{"formula": "InGaPAs", "sg": "R3m, No. 160", "case": "biaxially strained by -1.5% in the (0001) plane", "xc": "MS-B86bl", "strain energy per atom [meV per atom]": 4.719, "mean biaxial stress (tension positive) [GPa]": -2.193}